Calculated properties

- layer of adsorbed N(CH3)2 on Si-terminated ZrSi2(021) (lattice parameters c < a < b), surface cell area 0.92 nm²: r²SCAN+rVV10//rev-vdW-DF2 (remark: not checked against measurements; the surface itself rearranges; a forced packing, past saturation) E_f/adsorbate (mean) at 6.6 per nm², gas references CH4, NH3 and H2 2.01 eV
- O vacancy near the interface of orthorhombic Hf0.5Zr0.5O2(100) on amorphous SiO2, 5.0 Å into the amorphous SiO2 from interface 1, total charge 0, reaction: Si-Si + H2 → Si-H + H-Si: HISS (remark: one path at one site in one model; may include a change elsewhere in the stack; not checked against measurements) energy of the initial state with respect to the neutral site plus free H2 0.02 eV, saddle-point energy relative to the neutral site and H2 at infinite separation 2.25 eV, energy of the reaction-path end point relative to the neutral site and H2 at infinite separation -0.77 eV
- a-InGaZnO (In:Ga:Zn = 5:1:6), 30 In atoms, quenched structure 2, no defects: LAK on r²SCAN geometries (remark: such values missed their lab check, which had only other elements; a learned potential made the glass) average absolute nuclear quadrupole coupling constant C_Q of ¹¹⁵In across all sites 184 MHz, average absolute ¹¹⁵In NQCC (C_Q) across the 14 sites bonded to 5 O atoms 212 MHz, average absolute ¹¹⁵In NQCC (C_Q) across the 13 sites bonded to 6 O atoms 157 MHz
- C (Fd-3m), under (001)[110] shear, all other stress components relaxed: r²SCAN (remark: past the first instability in r2SCAN) separation of the neighboring carbon atoms pulled apart most when sheared to 21% strain 1.782 Å, separation of the neighboring carbon atoms pulled apart most when sheared to 21.5% strain 1.794 Å, separation of the neighboring carbon atoms pulled apart most when sheared to 21.9% strain 1.811 Å, separation of the neighboring carbon atoms pulled apart most when sheared to 22.3% strain 1.822 Å
- alpha-quartz SiO2 (P3_221), germanium replacing silicon next to germanium replacing silicon, charge 0, atom: O with 2 Ge at 1.74 Å, 1.7 Å from the defect: PBEsol ΔSCF on r²SCAN geometries (remark: such values missed their lab check) ΔE_B(O 1s) relative to the perfect crystal -0.26 eV
- organosilicate glass (SiCOH) with two methyl groups to three Si (modelled as Si27C18O45H54), reaction Si-CH3 + NH3 → Si-NH2 + CH4 of one molecule with one Si-CH3 bond, at one 1.83 Å bond picked for a low transition state, with the attacked Si bonded to 3 O and 1 C, and the leaving C to 3 H and 1 Si at angles of 110°, 110° and 112° to the bond: transition-state theory on r²SCAN+rVV10 (remark: not checked against measurements; the glass is a bond-switching model; no tunnelling or back reaction) lg A at 25 °C (prefactor A in s⁻¹, incl. ZPVE contribution) 16.1, log10(k/s⁻¹) at 400 °C, with the molecule already next to the bond 3.6, log₁₀ k_eff (effective rate per bond in s⁻¹, equilibrium with 1 bar gas, 400 °C) -7.6, lg A at 400 °C (prefactor A in s⁻¹, incl. ZPVE contribution) 14.6, log10(k/s⁻¹) at 900 °C, with the molecule already next to the bond 7.9, log₁₀ k_eff (effective rate per bond in s⁻¹, equilibrium with 1 bar gas, 900 °C) -1.8
- gas-phase dissociation GaMe2(acac) → GaMe2 + acac, acac: acetylacetonato: ωB97M-V//ωB97X-D3(BJ) (remark: not checked against measurements) bond dissociation energy (BDE) at 0 K 4.67 eV
- F⁺ fragment ion production via e⁻ + SnHF → SnH + F⁺ + 2e⁻ in the gas phase: B2GP-PLYP-D3(BJ)//ωB97X-D3(BJ) (remark: not checked against measurements) thermochemical threshold E_th(0 K) 22.28 eV
- TaN(001)/a-SiO2/TaN(001) MIM structure with 4.0 added oxygen atoms per nm², Si atom (bonded to 4 O at 1.59 to 1.67 Å; 5.4 Å into the amorphous SiO2 from the electrode's outer plane) in a stack: r²SCAN ΔSCF (remark: atoms' shifts narrowly missed their lab check; one small model of the interface; the oxide's binding energies are probably too high) Si 2p binding energy relative to the Fermi level, calibrated to one measured line 103.33 eV
- aqueous reaction SiF3-N(SiH3)2 + H3PO4 + H3O⁺ (Si–N cleavage, silicon nitride cluster model), associative reaction path, 1 M etchant as a preformed complex, 3 added explicit waters: LC-ωPBE-D3(BJ)/SMD//B3LYP-D4 (remark: this method missed its lab check) G_rel of the product complex (25 °C, reference: infinitely separated reactants) -11.4 kJ mol⁻¹
- the gas-phase reaction AsEt3 + NH3 → AsEt2(NH2) + C2H6: CCSD(T)//PBE0-D3(BJ) (remark: not checked against measurements; the barrier from the reactants' complex may be much higher) apparent enthalpy barrier of the single step at 298 K, relative to infinitely separated reactants 266.6 kJ mol⁻¹
- borophosphosilicate glass with three B and two P to 14 Si (modelled as Si28B6P4O75), one CH4 molecule, at one cell's bottleneck, in a ring of 4 Si, 1 B, 2 P and 7 O atoms, centred 1.94 Å from the nearest atom of the undisturbed glass, closest contact H to O 2.14 Å: r²SCAN+rVV10 (remark: the glass is a bond-switching model) hop length d over the migration barrier 5.0 Å, max. net displacement of a matrix atom in the diffusion jump 1.3 Å, E_TS − E(shallower site) for that single hop at coarser settings 1.67 eV, single-hop migration barrier from the deeper site (coarser settings) 1.71 eV
- clean (110) surface of NiAl, intact adsorbed PH3, coverage = 1.08/nm2: r²SCAN on r²SCAN+rVV10 geometries post-adsorption work function φ 4.14 eV
- fluorinated bixbyite Y2O3(111), with 3.1 bridging F per nm², etch step HCl(g) → Cl (on 3 Y) + H (on 1 O) (HCl splitting its H-Cl bond, starting over Y and O), 1.94 nm² cell: r²SCAN+rVV10 energy of the highest occupied state of the initial slab, referenced to vacuum -6.08 eV, lowest unoccupied orbital energy of the initial slab on the absolute vacuum scale -1.84 eV, μ_⊥(products adsorbed) − μ_⊥(initial surface) per cell, positive toward the vacuum -0.21 e Å
- bare TiN(100) slab, reaction [C4H10O3Si]H* + Ru(EtCp)2 → [C4H10O3Si]Ru(EtCp)* + EtCpH (Ru(EtCp)2 = bis(ethylcyclopentadienyl)ruthenium) at a full inhibitor layer of butyltrihydroxysilane (bound by Si(nBu)(OH)3 → SiC4H11O3* + ½ H2; 5.6 per nm²), less one molecule per cell,, in-plane cell area 1.78 nm², pressure of the gas 10 Pa: transition-state theory on rev-vdW-DF2//r²SCAN+rVV10 (remark: not checked against measurements; from a constrained structure, not a true saddle; the final products' energy is unknown; with estimated vibrations) log10 of the net rate per site in s⁻¹ at 150 °C, ignoring competing reactions -67.9, log10 of the net rate per site in s⁻¹ at 250 °C, ignoring competing reactions -55.1, log10 of the net rate per site in s⁻¹ at 350 °C, ignoring competing reactions -46.4
- first transition state in the aqueous cleavage of the Si-N bond of Si(NH2)(OH)2-NHSiH3 (a cluster model of silicon nitride) by HF with H3O⁺, 3 further explicit waters, etchant at 1 mol/L, its parts already together, associative path; at this point: Si-F forms: ωB97M-V/SMD//B3LYP-D4 Wiberg bond index of the Si–N bond to the leaving group 0.84, IAO atomic charge at the Si centre 1.87 e, charge of the departing N atom in the intrinsic atomic orbital basis -1.19 e, WBI of the forming Si–F bond 0.10
- F2 adsorbed on the clean Rh(111) surface, coverage 1.01 per nm², reacted: split into 2 × F (on Rh), 1 F-F bond opened: r²SCAN+rVV10 Σq_Bader over the original adsorbate atoms -1.28 e, work function change upon adsorption 0.33 eV
- the gas-phase reaction GeH3(SH) → GeH2 + H2S: ωB97M(2)//PBE0-D3(BJ) (remark: not checked against measurements) ΔH^‡(298 K), single step 214.9 kJ mol⁻¹
- (110) twin grain boundary in MnP-type NiSi decorated with interstitial B atoms, GB solute coverage = 1.47 atoms nm⁻²: r²SCAN (remark: not checked against measurements) most-stable-site segregation energy, bulk NiSi same-site reference, negative when bound -0.45 eV
- antipolar orthorhombic (Pbca) ZrO2, stress-free: r²SCAN min(a_pc, b_pc, c_pc) 5.045 Å, intermediate edge length of the pseudocubic cell 5.098 Å, length of the longest pseudocubic cell edge 5.270 Å
- a-InGaZnO (In:Ga:Zn = 2:3:1), Zn atom (bonded to 4 O; 3.42 Å from the defect) at an O vacancy (charge 0; the missing O was bonded to 1 In, 1 Ga and 1 Zn; nearest metals Ga at 1.4 Å, Zn at 2.0 Å, In at 2.0 Å, In at 3.3 Å and Zn at 3.4 Å): LAK on r²SCAN geometries (remark: such values missed their lab check; a learned potential made the glass) ⁶⁷Zn quadrupolar coupling constant C_Q 26.6 MHz
- SiI4 adsorbed on the Ru(0001)(2×2)-O surface with O in hcp hollows at 1/4 ML, coverage 0.99 per nm², reacted: split into SiI (on O and Ru) and 3 × I (on Ru), 3 I-Si bonds opened: rev-vdW-DF2 (remark: not checked against measurements; other products may be lower) energy of reactive adsorption from the gas phase, negative for exothermic adsorption -5.60 eV
- gas-phase dissociative ionization e⁻ + AsH2(SMe) → AsH2 + SMe⁺ + 2 e⁻: PBE0-D3(BJ)//ωB97X-D3(BJ) (remark: not checked against measurements) thermochemical threshold E_th(0 K) 11.56 eV
- CoAl (Pm-3m), isolated [111] wire in vacuum, 0.84 nm in diameter,, wire stoichiometry Al12Co12, 24 atoms in the 1D unit cell, temperature 300 K, axial current flow: GGA-PBEsol (remark: not checked against measurements) conductance in the ballistic limit 7.08 G₀, specific ballistic conductance G_b/A 0.993 ×10¹⁵ S/m², ballistic conductance per area normalized to the bulk value 2.26, conductivity relative to bulk at the same constant relaxation time 1.36, majority-spin fraction of the ballistic conductance 51 %
- the reaction CH3CH* → CH3* + CH* on Ir(111): harmonic transition-state theory on RPBE//rev-vdW-DF2 log10(k_1/s⁻¹), forward step, T = 200 °C 3.0, log10(k_1/s⁻¹), forward step, T = 300 °C 4.7, log10(k_1/s⁻¹), forward step, T = 400 °C 6.0, log10 of the reverse rate constant in s⁻¹ at 300 °C, per site at unit coverages -0.2
- the product complex of the gas-phase silylation WBr5 + SiH4 → W(SiH3)Br4 + HBr, doublet: ωB97X-D3(BJ) W–Br distance (bond broken in the reaction) 3.91 Å, Mayer bond order of the W–Br bond broken in the reaction 0.06, H–Si distance (bond broken in the reaction) 3.03 Å, Mayer bond order of the H–Si bond broken in the reaction 0.00, r_W–Si (bond formed during the reaction) 2.39 Å, W-Si MBO (bond formed on reaction) 1.05
- a-InGaZnO (In:Ga:Zn = 4:2:3), O atom (bonded to 1 In and 2 Ga; 3.44 Å from the defect) at interstitial H (charge -1; as a hydroxyl; nearest metals Zn at 2.5 Å, In at 2.7 Å, In at 2.7 Å, In at 2.9 Å and Ga at 3.1 Å): r²SCAN (remark: such values missed their lab check; a learned potential made the glass; it may ionize in a larger cell; metals trap two of the electrons, and in HSE06 such forms are almost never as stable as charge +1) ¹⁷O quadrupole coupling C_Q (eQV_zz/h) 5.04 MHz, EFG tensor asymmetry 0.52
- substitutional rhodium on an zirconium site in a-Zr41Si11N48, averaged over the different sites: RPBE on r²SCAN geometries (remark: not checked against measurements; a learned potential made the glass; some hops don't start from their lowest state; some hops differ from the host atom's; sites were chosen for an easy hop of the host's atom) E_bind to an adjacent Zr vacancy (> 0 for attraction) -0.29 eV, activation energy of the vacancy hop relative to that of Zr itself (difference in barriers minus vacancy binding) -0.50 eV
- InGaZnO4 (amorphous), In atom (neighbours O at 2.01, 2.11, 2.20, 2.22 and 2.30 Å; nearest metal Ga at 3.13 Å; 4.67 Å from the defect) at an O vacancy (charge +1; the missing O was bonded to 1 In, 1 Ga and 1 Zn; nearest metals Ga at 1.9 Å, Zn at 2.3 Å, In at 2.5 Å, Zn at 3.2 Å and In at 3.4 Å): LAK on r²SCAN geometries (remark: not checked against measurements; a learned potential made the glass; it may ionize in a larger cell; the isotropic part lacks core polarization; this form is never the stable one in HSE06) isotropic hyperfine constant A_iso of ¹¹⁵In 153 MHz, ¹¹⁵In A-tensor principal value (smallest by absolute value) 148 MHz, intermediate-magnitude principal value of the ¹¹⁵In hyperfine tensor 149 MHz, largest-magnitude principal value of the ¹¹⁵In hyperfine tensor 161 MHz
- Ni monomer on Ni(110): transition-state theory on r²SCAN+rVV10 with RPBE's prefactor (remark: this method missed its lab check on barriers; the prefactor is assumed, and may be tenfold off) atomic exchange rate per path, adatom with surface atom, at 25 °C 31000 s⁻¹, atomic exchange rate per path, adatom with surface atom, at 100 °C 1.1e+06 s⁻¹, atomic exchange rate per path, adatom with surface atom, at 250 °C 7e+07 s⁻¹, atomic exchange rate per path, adatom with surface atom, at 400 °C 6.8e+08 s⁻¹
- monoclinic HfO2 (P2_1/c), tin replacing hafnium next to a vacancy on the oxygen sublattice, 3-fold Hf-coordinated O site, mean distance 2.08 Å, total magnetic moment 1 μB for q = +1 and 0 μB for q = 0: DD-r²SCAN + one-dimensional multiphonon theory with HSE06 coupling (remark: one charge is never the lowest (negative U); the host also self-traps holes; such values missed their lab check badly, and real capture can be far faster) σ_p(T = 300 K) for direct multiphonon capture of a hole at a defect of charge 0 3.8e-23 cm²
- extra Cl atom on the surface of free-standing puckered monolayer GeS: HSE (remark: such sites, shapes and spins missed their lab check) vertical distance of Cl above the outermost atomic plane, charge 0 2.22 Å, q_Bader(Cl), charge state 0 -0.57 e, net spin magnetic moment (q = -1) 0.0 μ_B, shortest Cl–Ge interatomic distance at charge -1 2.29 Å, vertical distance of Cl above the outermost atomic plane, charge -1 2.63 Å, q_Bader(Cl), charge state -1 -0.66 e